Computed values

| Formula | Space group | System | Method | Remark | Result |
|---|---|---|---|---|---|
| one Zn atom on unsupported monolayer h-BN with a hole formed by removing one N and its three neighbours, its 6 rim atoms replaced with O | - | at the transition state for crossing the sheet | r2SCAN+rVV10 | - | energy required to deform the sheet 0.09 eV |
| Ta2 cluster adsorbed on graphene | - | most favorable lying-down configuration | r2SCAN+rVV10 | - | minimum Ta–Ta distance within the cluster 2.50 angstrom; distance to the nearest surface C atom 2.28 angstrom; net atomic charge summed over the cluster, Bader method 1.56 e; sum of the Hirshfeld spin moments of the cluster atoms 0.0 Bohr magnetons; metal–support adhesion energy of the whole cluster, with the free cluster held in its adsorbed shape (positive if bound) 3.02 eV |
| bixbyite Dy₂O₃ | - | Hf substitutional on Dy (HfDy), lattice site of multiplicity 8 and Wyckoff letter a, bonded to 6 O, bond lengths averaging 2.28 Å | r2SCAN with HSE06 band edges | a lower state may be missing; spin-orbit coupling matters here, and is left out; a charge may not be stable; less sure for a partly filled d or f shell; the host's gap may be too narrow; this method missed its lab check | (-/+) thermodynamic transition level above the valence band edge 5.37 eV; (-/+) thermodynamic transition level below the conduction band edge 0.08 eV |
| reaction B2* → 2 B* on Al-terminated γ-TiAl(110) | - | - | RPBE//rev-vdW-DF2 | not checked against measurements | energy change of the surface reaction, each species adsorbed on its own 0.97 eV |
| Y₃Al₅O₁₂ garnet | - | Zn substitutional on Al (ZnAl), Wyckoff position 24d, coordinated by 4 O at an average distance of 1.77 Å | DFT (r2SCAN) | this charge state isn't settled | local magnetic moment on the Zn atom in charge state +2, within its PAW sphere 0.00 Bohr magnetons |
| SiCl₄ on the 2×1 Ge(100) surface, each dimer half SH- and half H-terminated, with the SH ends all on one side of the row | - | molecular adsorption, coverage 0.78 nm⁻² | rev-vdW-DF2//r2SCAN+rVV10 | not checked against measurements | ΔE_ads (negative means binding) -0.29 eV |
| polar o-phase HfO₂ with Ce on 12.5% of cation sites, the dopants occupying neighbouring cation planes one after another, perpendicular to the Pca2_1 c axis | - | homogeneous switching via polar/spacer layer exchange, stress-free Hf₂₈Ce₄O₆₄ cell | r2SCAN+rVV10 | this method missed its lab check; another path to the same state is lower; real films switch at far lower fields | intrinsic coercive field from max. dE/dP along the path, forward switching 14.2 MV/cm; backward-switching intrinsic E_c, from the steepest gradient of the energy–polarization path 14.3 MV/cm |
| H-covered Si(110) | - | reaction Cl(g) + H* → HCl(g) (abstraction by a radical) at a surface Si atom, cell cross-section 1.25 nm² parallel to the surface | rev-vdW-DF2//r2SCAN+rVV10 | not checked against measurements | energy of the separated products relative to the separated reactants -1.14 eV; energy of the adsorbed products relative to the separated reactants, before desorption -1.37 eV; ΔE_des of the gaseous product 0.24 eV |
| Si-for-Al substitution at the Σ5 (210)[001] symmetric tilt grain boundary in NiAl of CsCl type | - | solute on the Al site 3.5 Å away from the interface plane, boundary area of 0.73 nm² per solute atom | DFT (r2SCAN) | not checked against measurements | E_seg vs. substitutional solute in bulk NiAl (E_seg < 0: segregation favored) -0.15 eV |
| gas-phase reaction GaH2(tBu) → GaH3 + Me2C=CH2 | - | - | ωB97M-V//PBE0-D3(BJ) | not checked against measurements | reaction enthalpy ΔH_r at T = 298 K 80.4 kJ/mol; reaction Gibbs energy, Δ_rG, at T = 298 K and p = 1 bar 42 kJ/mol; reaction Gibbs energy, Δ_rG, at T = 500 K and p = 1 bar 14 kJ/mol; reaction Gibbs energy, Δ_rG, at T = 700 K and p = 1 bar -12 kJ/mol |
| Si(100)-2×1:H, with a single H on every dimer atom | - | reaction Si-H* + EtOH → Si-OEt* + H2 (EtOH = ethanol), cell footprint 1.18 nm² | r2SCAN+rVV10 | not checked against measurements | reaction energy from the separated reactants to the adsorbed products -0.86 eV; reaction energy between isolated reactants and isolated products -0.81 eV; gaseous product desorption energy 0.05 eV |
| the gas-phase reaction Hf(NHMe)4 → Hf(NHMe)3 + NHMe | - | - | PBE0-D3(BJ) | - | Hf-N bond distance to the departing ligand in the reactant complex 2.038 angstrom; overall Wiberg-Mayer bond order between the leaving ligand and the rest of the complex 0.97; reciprocal of the compliance constant of the bond that breaks 297 N/m; sum of Bader atomic charges over the leaving ligand in the reactant -0.62 e; electronic dissociation energy to unrelaxed fragments 431 kJ/mol |
| isolated neutral Be–As diatomic system | - | lowest state found, repulsive part of V(R), classical collision of moving Be with stationary As, lab-frame projectile energy | scalar-relativistic r2SCAN | not checked against measurements | S_n(E = 112 eV) 42.4 eV Å²; S_n(E = 336 eV) 66.2 eV Å²; S_n(E = 1120 eV) 94.5 eV Å²; S_n(E = 3361 eV) 109 eV Å² |
| MgSiO₃ in the amorphous state | - | reaction Si-O + HF → Si-F + H-O of one molecule with one Si-O bond, at one 1.64 Å bond picked for a low transition state, with the attacked Si bonded to 4 O, and the leaving O to 1 Si and 2 Mg at angles of 125° and 141° to the bond, in the product | r2SCAN+rVV10 | a learned potential made the glass; other bonds change too; the molecule splits at another bond first | net Bader charge of the silicon atom under attack 3.23 e; Bader charge q(O) of the leaving atom -1.45 e; AIM charge on the fluorine atom from the reactant molecule -0.88 e; atoms-in-molecules (AIM) net charge of the transferred hydrogen 0.61 e |
| decomposition of adsorbed Si(CH₃)(OC(CH₃)(CHC(CH₃)(O))) to adsorbed SiOC(CH₃)(CHC(CH₃)(O)) and adsorbed CH₃ on Ni(111) | - | - | harmonic transition-state theory on optB88-vdW//rev-vdW-DF2 | the same calculation in rev-vdW-DF2 missed its lab check on barriers | log10 k_fwd (s⁻¹) at 200 °C -1.8; log10 k_fwd (s⁻¹) at 300 °C 0.8; log10 k_fwd (s⁻¹) at 400 °C 2.6; log10(k_rev/s⁻¹) at 300 °C, per site at unit coverages 7.0 |
| undercoordinated Si atom with a dangling bond and bonds to one O and two Si near the dielectric-semiconductor interface in model 2 of the HfO₂/SiO₂/Si(001) stack | - | depth 0.6 Å in the Si, lower (001) face against SiO₂, interface 4 | hybrid DFT (HSE06) | one site in one model; shallow levels aren't counted | q(E_F = E_VBM), Si 1 e; charge state of lowest formation energy at the Si conduction band minimum 0.00 e |
| gas-phase reaction Si(allyl)Me3 → SiMe3 + allyl | - | - | a collision-limit estimate on r2SCAN-D4//PBE0-D3(BJ) | not checked against measurements | log10 of the upper limit to the high-pressure-limit rate constant (s⁻¹) at 200 °C -12.5; log10 of the upper limit to the high-pressure-limit rate constant (s⁻¹) at 300 °C -7.0; log10 of the upper limit to the high-pressure-limit rate constant (s⁻¹) at 400 °C -3.2 |
| Al substituting for Si at the (112)[1-10] symmetric tilt grain boundary in C11b MoSi2 | - | 1.22 solute atoms per nm² | DFT-PBEsol | not checked against measurements | segregation energy at the most favourable site relative to the corresponding bulk MoSi₂ site, negative if bound -0.10 eV |
| orthorhombic TiRuGe | Ima2 | r2SCAN-optimized geometry with lattice parameters c < a < b | hybrid DFT (HSE06) | - | ρ₀λ product along a (constant mean free path approximation) 27.7 ×10⁻¹⁶ Ω m²; product of bulk resistivity and electron mean free path for current along b, with constant mean free path 102 ×10⁻¹⁶ Ω m²; c-axis ρ₀λ figure of merit in the constant-mean-free-path approximation 65.6 ×10⁻¹⁶ Ω m²; ρ×λ figure of merit (constant mean free path, from the isotropic average of the conductivity tensor) 49.0 ×10⁻¹⁶ Ω m² |
| free-standing HfO₂ slab (parent phase: monoclinic P21/c, orientation: (-111), cation layers: 5) | - | ε_∥ = +3% (biaxial), no surface passivation | r2SCAN+rVV10 | not checked against measurements | average bond length in cation layer 1 from the surface (averaged over both surfaces) 2.126 angstrom; average bond length in cation layer 2 from the surface (averaged over both surfaces) 2.141 angstrom; average bond length in cation layer 3 from the surface (averaged over both surfaces) 2.140 angstrom |
| 4H-SiC (space group P6₃mc) in which As replaces 6.25% of the Si atoms (3.0×10²¹ cm⁻³) | - | dopants: neutral and periodic, site: quasi-cubic, neighbors: 4 C, lattice: undoped r2SCAN, site symmetry: 3m, SOC: off | LAK on r2SCAN geometries | not checked against measurements; another form is close in energy, and other methods may prefer it | electron Fermi energy (E_F − E_c) with the donors replaced by host atoms and their electrons compensated by jellium 0.541 eV |
| bare α-Al₂O₃(0001) slab | - | ordered monolayer of the carboxylic acid C11H5F17O2 (R-COOH → RCOO* + H*, R = 1H,1H,2H,2H-perfluorodecyl, H* on a surface anion), 2-molecule cell, 3.41 molecules/nm² | BEEF-vdW on rev-vdW-DF2 geometries | this kind of calculation missed its lab check; such changes were mostly too negative; includes a rearrangement of the surface | ΔΦ (vacuum level shift, no band bending) 0.73 eV |
| gaseous SeHBr | - | name: bromohydridoselenium | ωB97X-D3(BJ) | - | Se–H separation 1.465 angstrom; Se–Br separation 2.303 angstrom; Br-Se-H bond angle 94 deg |
| ferroelectric LiTaO3 | R3c | Si on O's site | hybrid DFT (HSE06) | an unsure finite-size correction; the host's gap is unsure | (4+/6+) thermodynamic transition level above the valence band edge 4.07 eV; (4+/6+) thermodynamic transition level below the conduction band edge 1.41 eV |